First-principles data

We ran r2SCAN meta-GGA on the (110) surface of Ti6In2O (C2/m) and found that its work function is 4.26 eV.
When the (01-12) surface of Zr5Sn2C3 (R-3m) is calculated with r2SCAN meta-GGA, the work function is 3.68 eV.
We ran r2SCAN meta-GGA on the (112) surface of MnNiAs (Pnma) and found that its work function is 4.44 eV.
We ran r2SCAN meta-GGA on LaNi3In6 (013) (#59) (NM calculation) and found that its work function is 4.02 eV.